Crystal  System  Method  Remark  Total electron-impact ionization cross section at 50 eV [Å²]  Total electron-impact ionization cross section at 70 eV [Å²]  Total electron-impact ionization cross section at 100 eV [Å²]  Total electron-impact ionization cross section at 200 eV [Å²]  Total electron-impact ionization cross section at 500 eV [Å²]  Total electron-impact ionization cross section at 1000 eV [Å²]
gaseous GaEt  name: ethylgallium  binary-encounter-Bethe (BEB) theory on Hartree-Fock orbitals with an ωB97M-V threshold  not checked against measurements  9.11  9.40  8.99  7.07  4.26  2.65